Q: What does HSE06 give for Ta substituting for Ti (site 2 of 2) in CaTi3Bi4 in Fmmm (1 in 12)?
A: The substitution energy is 0.9 eV.

Q: What does PBEsol give for In substituting for Sc in Sc2Zr3N4 in P-3m1 (1 in 8)?
A: The substitution energy is 5.7 eV.

Q: What does PET-OMAD-S (machine-learned potential) give for Al_Hg in CdHgZn2Te4 in No. 8 (substituted fraction x = 1/4)?
A: The substitution energy is -0.3 eV.

Task: estimate the PET-OMat-S (machine-learned potential) result for As_N in β-SrCN2 (substituted fraction x = 1/16).
Answer: substitution energy 3.0 eV